Calculated properties

5-atom Pt cluster on the β-Si3N4(10-10) surface terminated by 4.5 NH2 and 4.5 NH per nm², lowest form found, unreacted with the surface by PBEsol (remark: the same calculation in r2SCAN+rVV10 missed its lab check; may include a change of the surface itself; a lower flat form between the capping groups may have been missed; the flat form isn't level) → excess energy per atom relative to the bulk metal 1.88 eV, E_3 + E_2 − E_N (adsorbed clusters, N the total number of atoms) 2.46 eV